DFT results

When BaPbSSe (R3m) is calculated with PBEsol, the isotropically averaged refractive index n(λ → ∞) is 2.868.
When AuAlS2 (R-3m) is calculated with PBEsol, the isotropically averaged refractive index n(λ → ∞) is 2.852.
When NaGeP (P6_3mc) is calculated with PBEsol, the isotropically averaged refractive index n(λ → ∞) is 3.276.
We ran PBEsol on Ag3TaS3Te (R3m) and found that its isotropically averaged refractive index n(λ → ∞) is 2.395 and its double refraction (ne − no) is -0.063.
When GaNbO4 (gallium niobate) (I-4m2) is calculated with PBEsol, the isotropically averaged refractive index n(λ → ∞) is 2.330 and the double refraction (ne − no) is -0.021.
When Mg2In3AlO8 (R-3m) is calculated with PBEsol, the isotropically averaged refractive index n(λ → ∞) is 1.964 and the double refraction (ne − no) is -0.014.
When Pb2HfZrO6 (R3) is calculated with PBEsol, the isotropically averaged refractive index n(λ → ∞) is 2.272.
We ran PBEsol on KYSe2 (R3m) and found that its isotropically averaged refractive index n(λ → ∞) is 2.376 and its double refraction (ne − no) is -0.339.